First-principles data

[r2SCAN] orthorhombic LaAuO₂ (space group Immm), 600 K: lattice thermal conductivity (a) = 3.9 W/(m K), lattice thermal conductivity (b) = 3.5 W/(m K), lattice thermal conductivity (c) = 6.0 W/(m K)
[r2SCAN] trigonal BaZn(SO₄)₂ (space group P3̄), 300 K: lattice thermal conductivity (a) = 1.9 W/(m K), lattice thermal conductivity (b) = 1.9 W/(m K), lattice thermal conductivity (c) = 1.4 W/(m K)
[r2SCAN+rVV10] monoclinic Mn₂PtSe₆ (space group C2/m), 300 K: lattice thermal conductivity (a) = 9.7 W/(m K), lattice thermal conductivity (b) = 30 W/(m K), lattice thermal conductivity (c) = 7.2 W/(m K)
[r2SCAN] GaRuO4 (space group P21/c), at 600 K: lattice thermal conductivity = 7.8 W/(m K), isotopically pure lattice thermal conductivity = 7.8 W/(m K), lattice thermal conductivity in 100 nm grains = 5.9 W/(m K), lattice thermal diffusivity = 2.1 mm²/s, isochoric heat capacity = 3.68 MJ/(m³ K), heat capacity weighted anharmonic linewidth percent of frequency = 3.7
[r2SCAN] trigonal Sr₃Al₃Ge₂SbO₁₄ (space group P321), 300 K: lattice thermal conductivity = 2.3 W/(m K), isotopically pure lattice thermal conductivity = 2.3 W/(m K), lattice thermal conductivity in 100 nm grains = 2.0 W/(m K), lattice thermal diffusivity = 1.0 mm²/s, isochoric heat capacity = 2.28 MJ/(m³ K), heat capacity weighted anharmonic linewidth percent of frequency = 2.3
[r2SCAN+rVV10] orthorhombic Cu₂CdSiTe₂Se₂ (space group Fmm2), 600 K: lattice thermal conductivity (a) = 1.6 W/(m K), lattice thermal conductivity (b) = 1.5 W/(m K), lattice thermal conductivity (c) = 1.3 W/(m K)
[r2SCAN] Ca2RhSnO6 (space group P21/c), at 300 K: lattice thermal conductivity = 7.4 W/(m K), isotopically pure lattice thermal conductivity = 7.4 W/(m K), lattice thermal conductivity in 100 nm grains = 5.0 W/(m K), lattice thermal diffusivity = 2.7 mm²/s, isochoric heat capacity = 2.76 MJ/(m³ K), heat capacity weighted anharmonic linewidth percent of frequency = 1.6
[r2SCAN+rVV10] monoclinic In(TeO₃)Cl (space group P2₁/c), 300 K: lattice thermal conductivity = 4.3 W/(m K), isotopically pure lattice thermal conductivity = 4.3 W/(m K), lattice thermal conductivity in 100 nm grains = 2.7 W/(m K), lattice thermal diffusivity = 2.1 mm²/s, isochoric heat capacity = 2.07 MJ/(m³ K), heat capacity weighted anharmonic linewidth percent of frequency = 2.2
[r2SCAN] orthorhombic GaNbO₄ (gallium orthoniobate) (space group Pnc2), 300 K: lattice thermal conductivity (a) = 6.0 W/(m K), lattice thermal conductivity (b) = 5.7 W/(m K), lattice thermal conductivity (c) = 3.6 W/(m K)
[r2SCAN] KLa2TaO6 (space group C2/m), at 300 K: lattice thermal conductivity (a) = 3.9 W/(m K), lattice thermal conductivity (b) = 4.5 W/(m K), lattice thermal conductivity (c) = 3.1 W/(m K)
[r2SCAN] tetragonal Li₂CaHfF₈ (space group I4̄), 600 K: lattice thermal conductivity = 2.2 W/(m K), isotopically pure lattice thermal conductivity = 2.2 W/(m K), lattice thermal conductivity in 100 nm grains = 1.9 W/(m K), lattice thermal diffusivity = 0.63 mm²/s, isochoric heat capacity = 3.47 MJ/(m³ K), heat capacity weighted anharmonic linewidth percent of frequency = 6.4
[r2SCAN] spinel tricobalt tetraselenide (space group Fd3̄m), 600 K: lattice thermal conductivity = 8.0 W/(m K), isotopically pure lattice thermal conductivity = 8.2 W/(m K), lattice thermal conductivity in 100 nm grains = 5.2 W/(m K), lattice thermal diffusivity = 3.5 mm²/s, isochoric heat capacity = 2.28 MJ/(m³ K), heat capacity weighted anharmonic linewidth percent of frequency = 0.90
[r2SCAN+U] orthorhombic BaSm₂NiO₅ (space group Immm), 300 K: lattice thermal conductivity (a) = 3.8 W/(m K), lattice thermal conductivity (b) = 2.5 W/(m K), lattice thermal conductivity (c) = 1.9 W/(m K)
[r2SCAN] monoclinic KV₅Se₈ (space group Cm), 300 K: lattice thermal conductivity = 1.7 W/(m K), isotopically pure lattice thermal conductivity = 1.8 W/(m K), lattice thermal conductivity in 100 nm grains = 1.3 W/(m K), lattice thermal diffusivity = 0.95 mm²/s, isochoric heat capacity = 1.83 MJ/(m³ K), heat capacity weighted anharmonic linewidth percent of frequency = 2.4
[r2SCAN] tetragonal Ti₂Ni₂SnSb (space group I4̄2d), 300 K (remark: metallic, and in good metals electrons carry most of the heat; the lattice part leaves out scattering by electrons, so may be too high): lattice thermal conductivity = 12 W/(m K), isotopically pure lattice thermal conductivity = 13 W/(m K), lattice thermal conductivity in 100 nm grains = 7.0 W/(m K), lattice thermal diffusivity = 5.5 mm²/s, isochoric heat capacity = 2.25 MJ/(m³ K), heat capacity weighted anharmonic linewidth percent of frequency = 0.69
[r2SCAN+rVV10] Cd2TeS (space group R3m), at 300 K: lattice thermal conductivity (a) = 3.7 W/(m K), lattice thermal conductivity (b) = 3.7 W/(m K), lattice thermal conductivity (c) = 3.2 W/(m K)